{"formula": "barite-type barium manganate(VI)", "xc": "r²SCAN", "elongation of the equilibrium shape": 1.05, "flatness of the equilibrium shape": 1.023, "share of the equilibrium shape on its main form of face [%]": 37, "mean surface energy of the equilibrium shape [J/m²]": 0.37, "formation energy of a 5 nm particle [eV per atom]": -2.162, "sphericity of the equilibrium shape": 0.92}
{"formula": "Rh2InSi", "sg": "Pmmn", "xc": "r²SCAN+rVV10", "elongation of the equilibrium shape": 1.15, "flatness of the equilibrium shape": 1.074, "share of the equilibrium shape on its main form of face [%]": 24, "mean surface energy of the equilibrium shape [J/m²]": 1.75, "formation energy of a 5 nm particle [eV per atom]": -0.451, "sphericity of the equilibrium shape": 0.95}
{"formula": "Sc3AsS2", "sg": "#71", "xc": "r²SCAN", "elongation of the equilibrium shape": 1.02, "flatness of the equilibrium shape": 1.001, "mean surface energy of the equilibrium shape [J/m²]": 0.65, "formation energy of a 5 nm particle [eV per atom]": -1.841, "sphericity of the equilibrium shape": 0.81}
{"formula": "half-Heusler LiInGe", "sg": "#216", "xc": "r²SCAN+rVV10", "elongation of the equilibrium shape": 1, "flatness of the equilibrium shape": 1, "mean surface energy of the equilibrium shape [J/m²]": 0.836, "formation energy of a 5 nm particle [eV per atom]": -0.180, "sphericity of the equilibrium shape": 0.94}
{"formula": "chalcopyrite ZnGeSb2", "xc": "r²SCAN+rVV10", "elongation of the equilibrium shape": 1, "flatness of the equilibrium shape": 1.03, "share of the equilibrium shape on its main form of face [%]": 21, "mean surface energy of the equilibrium shape [J/m²]": 0.72, "formation energy of a 5 nm particle [eV per atom]": 0.127, "sphericity of the equilibrium shape": 0.98}
{"formula": "AlMoO3", "sg": "P21/m", "xc": "r²SCAN+U", "elongation of the equilibrium shape": 1.017, "flatness of the equilibrium shape": 2.29, "share of the equilibrium shape on its main form of face [%]": 48, "mean surface energy of the equilibrium shape [J/m²]": 0.95, "formation energy of a 5 nm particle [eV per atom]": -2.462}
{"formula": "strontium gallium oxide (Sr5Ga6O14)", "sg": "#14", "xc": "r²SCAN", "elongation of the equilibrium shape": 1.09, "flatness of the equilibrium shape": 1.056, "share of the equilibrium shape on its main form of face [%]": 25, "mean surface energy of the equilibrium shape [J/m²]": 1.04, "formation energy of a 5 nm particle [eV per atom]": -2.441, "sphericity of the equilibrium shape": 0.95}
{"formula": "SbSi2Te4", "sg": "#12", "xc": "r²SCAN+rVV10", "elongation of the equilibrium shape": 1.1, "flatness of the equilibrium shape": 1.278, "share of the equilibrium shape on its main form of face [%]": 25, "mean surface energy of the equilibrium shape [J/m²]": 0.30, "formation energy of a 5 nm particle [eV per atom]": 0.173, "sphericity of the equilibrium shape": 0.93}
{"formula": "Ti6CN3", "sg": "#11", "xc": "r²SCAN", "elongation of the equilibrium shape": 1.02, "flatness of the equilibrium shape": 1.276, "share of the equilibrium shape on its main form of face [%]": 26, "mean surface energy of the equilibrium shape [J/m²]": 2.19, "formation energy of a 5 nm particle [eV per atom]": -1.191, "sphericity of the equilibrium shape": 0.90}
{"formula": "Y5Pb3", "sg": "P63/mcm", "xc": "r²SCAN", "elongation of the equilibrium shape": 1, "flatness of the equilibrium shape": 1.19, "share of the equilibrium shape on its main form of face [%]": 37, "mean surface energy of the equilibrium shape [J/m²]": 1.05, "formation energy of a 5 nm particle [eV per atom]": -0.504, "sphericity of the equilibrium shape": 0.96}
{"formula": "scandium zirconium nitride (Sc2ZrN)", "sg": "#71", "xc": "r²SCAN", "elongation of the equilibrium shape": 1.06, "flatness of the equilibrium shape": 1.14, "share of the equilibrium shape on its main form of face [%]": 31.8, "mean surface energy of the equilibrium shape [J/m²]": 1.51, "formation energy of a 5 nm particle [eV per atom]": -0.773, "sphericity of the equilibrium shape": 0.91}
{"formula": "Ti2AlN MAX phase", "xc": "r²SCAN", "elongation of the equilibrium shape": 1.29, "flatness of the equilibrium shape": 1, "share of the equilibrium shape on its main form of face [%]": 44, "mean surface energy of the equilibrium shape [J/m²]": 2.093, "formation energy of a 5 nm particle [eV per atom]": -1.069, "sphericity of the equilibrium shape": 0.93}